First-principles data

When zinc-blende BeS is calculated with r2SCAN, harmonic, the r2SCAN frequency of the lowest optical mode at Γ (negative values denote imaginary frequencies) is 564 cm^-1, the highest zone-centre mode frequency from r²SCAN, neglecting LO–TO splitting is 564 cm^-1, the DFT (r2SCAN) frequency of the lowest-lying period-doubling lattice mode (imaginary taken as negative) is 170 cm^-1, the r²SCAN minimum phonon frequency (negative if imaginary, otherwise set to 0) is 0 cm^-1, the highest phonon frequency calculated with r2SCAN is 674 cm^-1 and the r²SCAN mean phonon frequency is 406 cm^-1.
When a (213)-oriented surface of NbScO4 [No. 119] is calculated with r2SCAN meta-GGA, the specific surface energy is 1.05 J m⁻².
We ran r2SCAN meta-GGA on a (10-14)-oriented surface of NiMgO2 [No. 166] and found that its specific surface energy is 1.11 J m⁻².
We ran Boltzmann equation in the hybrid HSE06 on WO3 [No. 173] (temperature: 300) and found that its orientationally averaged κph at room temperature from the BTE with HSE06 force constants is 8.03 W/(m·K), its smallest eigenvalue of the HSE06 κl tensor at room temperature is 6.94 W/(m·K), its κ_lat anisotropy (most conductive over least conductive direction) at room temperature in HSE06 is 1.5, its mean fractional phonon linewidth ⟨Γ/ω⟩ at room temperature from HSE06 is 1.6 % and its relative coherence contribution to the lattice thermal conductivity at room temperature (BTE, HSE06) is 7.46 %.
When HgCaO2 [No. 166] is calculated with r2SCANh, the volume per atom is 17.2 Å^3/atom.
We ran r2SCAN+U on GaRhMo3O8 [Cc] and found that its heat of formation is -1.73 eV/atom.
We ran r2SCAN+rVV10 on Ru3ThC [No. 221] and found that its crystal density is 12.29 g/cm3, its formation energy with respect to competing phases is -47 meV/atom, its E_coh per atom is 7.14 eV/atom and its N(EF) is 0.37 per eV per atom.
We ran r2SCAN meta-GGA on TiSn7O16 [Immm] and found that its modulus of elasticity in shear is 100 GPa and its Young modulus is 259 GPa.